Computed values

According to HSEsol, a CsAgBiCl₆(100) slab [No. 5] (d_slab = 10.7 Å) has a calculated VBM–CBM gap of 0.00 eV.

According to GGA-PBEsol, a NiAl₂(100) slab [No. 139] (d_slab = 4.0 Å) has a calculated VBM–CBM gap of 0.00 eV.

According to HSE, a Ca₄N₂ClI(112̄0) slab [No. 166] (d_slab = 7.4 Å) has a calculated VBM–CBM gap of 2.01 eV.

In the lab, Ta2O5 (phase not stated) shows a band gap of 4.2 eV (300 K). According to AM05, ditantalum pentoxide (Ta₂O₅) [No. 12] (remark: doubtful: it relaxed to a cell whose proportions differ from the given one's by over 8%) has a calculated VBM–CBM gap of 3.00 eV.